First-principles data

formula  space group  experiment  functional  remark  result
BaPtIn2  Cmcm  -  GGA-PBE  -  net magnetic moment 0.0 μB/atom
RbNa₂H₂F  #119  -  r²SCAN+rVV10  -  net magnetic moment 0.0 μB/atom
Zr5Bi3Se  P63/mcm  -  r²SCAN  -  net magnetic moment 0.0 μB/atom
LaAg(IO₃)₄  #9  -  r²SCAN+rVV10  without LO-TO splitting  highest zone-center phonon frequency 838 cm-1
ZnGeSe₂  #156  -  a calculation of masses (PBEsol's bands fitted to HSE06's, with spin-orbit coupling)  -  assured density-of-states mass of the electrons in HSE06 0.60 mₑ
Hf₅Ti₃Ge₄O₂₄  #5  -  PBE0  -  theoretical least direct gap 5.28 eV; density 7.70 g/cm³
Li2CaSiTe4  I-42m  -  r²SCAN  -  density 4.22 g/cm³; energy above competing phases 44 meV/atom; cohesive energy 3.30 eV/atom
Cs₂YCuBr₆  #8  -  r²SCAN  -  formation energy -1.8 eV/atom
Bi₂OS₂  #129  -  r²SCAN+rVV10  -  hole mass in the heaviest direction 15.81 mₑ; holes' distance to the next band at their edge 0.14 eV; electrons' least distance to the next band, among the states near their edge 0.00 eV; holes' least distance to the next band, among the states near their edge 0.00 eV; mean hole mass within the layers 0.14 mₑ
S₃O₈  #1  -  r²SCAN+rVV10  -  formation energy -1.1 eV/atom
rock-salt GeSe  -  GeSe (Pnma): cohesive energy = 642 kJ/mol (heats of formation); GeSe (orthorhombic, Pnma): density = 5.6 g/cm³ (298 K)  r²SCAN+rVV10  -  density 5.76 g/cm³; energy above competing phases 76 meV/atom; cohesive energy 3.55 eV/atom
β-TeI  C2/m  TeI (α, P-1): optical gap = 1.32 eV (optical)  optB86b-vdW  -  theoretical least direct gap 0.83 eV
Ti₃Ru₂Ir  #164  -  r²SCAN  -  theoretical band gap 0.0 eV
Nd₃NbAs₅  #193  -  a learned potential, on a structure that the potential relaxed and DFT didn't  -  volume by a learned potential, on a structure that it relaxed and DFT didn't 21.45 Å³ per atom; formation energy by a learned potential, on a structure that it relaxed and DFT didn't -1.267 eV per atom; energy above rivals by a learned potential, on a structure that it relaxed and DFT didn't 90 meV per atom
Zr2Zn  I4/mmm  -  a learned potential, harmonic, on a structure that the potential relaxed and DFT didn't  -  lowest optical phonon at Γ (negative if imaginary) by a learned potential 151 cm⁻¹; highest phonon at Γ without the LO shift by a learned potential 199 cm⁻¹; lowest phonon among the waves that double the cell (negative if imaginary) by a learned potential 34 cm⁻¹; most imaginary phonon (negative, or 0 if there is none) by a learned potential 0 cm⁻¹; top of the phonon spectrum by a learned potential 210 cm⁻¹; mean phonon frequency by a learned potential 139 cm⁻¹
Ge₂Te₃I₄  #12  -  HSE  -  theoretical band gap 1.4 eV